Ir2BeAl [Fm-3m], face: (1 0 0), rich: Ir by DFT (r2SCAN) -> surface energy γ of the energetically favored (100) termination at the iridium-rich limit 2.07 J m⁻², (100) work function (most stable termination, Ir-rich limit) 4.14 eV